Computed values

compound, symmetry, system, method, γ_surf [J m⁻²]
(0 1 0) VTiO4 surface, C2/m, -, r2SCAN+U+rVV10, 1.01
MgNiP2S6, P21, (001) surface, r2SCAN+rVV10, 0.55
(0 5 1) Cu3SeBr2 surface, Imm2, -, r²SCAN, 0.19
(0 1 1) delta′-SrSiO3 surface, P2_1/c, -, r²SCAN, 0.93